{"formula": "Al* on Rh(211) with 5.6 pre-adsorbed Al* per nm²", "case": "1.78 nm² cell", "xc": "rev-vdW-DF2", "shortest Al–Rh bond length between adsorbate and surface [Å]": 2.46, "shortest Al(adsorbate)–Al(surface) bond length [Å]": 2.89}
{"formula": "AlCl₃ adsorbed on (110)-oriented RhAl with Al/Rh termination after predeposition of 15.8 Rh atoms/nm²", "case": "1.01 nm² cell", "xc": "rev-vdW-DF2", "remark": "an adsorbed state may be short-lived", "shortest Al–Rh bond length between adsorbate and surface [Å]": 2.45, "shortest Cl–Rh bond length between adsorbate and surface [Å]": 2.46, "longest aluminum-chlorine bond length in the adsorbate [Å]": 2.23}